According to MACE-MPA-0 (machine-learned potential), Ba2CdO3 in #71 has a bulk modulus B0 of 71 GPa.
At the r2SCAN meta-GGA level, rock-salt CaTe in Fm-3m (+1.5% biaxial strain in the (110) plane) shows an E(ε) − E(0) of 3.512 meV per atom and an average in-plane stress (tensile positive) of 1.164 GPa.
At the r²SCAN+SOC level, TiMoN in #74 shows a D(E) averaged from about 0.2 eV below to about 0.2 eV above EF of 0.583 states/eV per atom.
According to r2SCAN meta-GGA, MoTa2W3 in P-3m1 has a ρ × λ parallel to the c axis of 9.082 10⁻¹⁶ Ω m².
According to r²SCAN+D4, SrCa2Ga4 in #71 (under biaxial strain of +3.6% in the (001) plane) has a D(E) averaged from about 0.2 eV below to about 0.2 eV above EF of 0.523 states/eV per atom, an E(ε) − E(0) of 16.23 meV per atom and an average in-plane stress (tensile positive) of 2.664 GPa.
According to r2SCAN meta-GGA, Sc2HfIr2 in #164 has a cell parameter a of 4.475 Å, a c lattice constant of 5.679 Å, a mass per unit volume of 11.01 g/cm^3 and a mean NN distance of 2.759 Å.
According to DFT-LDA, rock salt nickel monoxide (remark: not the ground state; doubtful) has a largest normal-mode wavenumber at the simulation cell's Brillouin-zone center of 454.3 cm^-1.
According to rev-vdW-DF2, CaLaRu2Sn2 in #99 has a ΔEf of -0.34 eV atom⁻¹.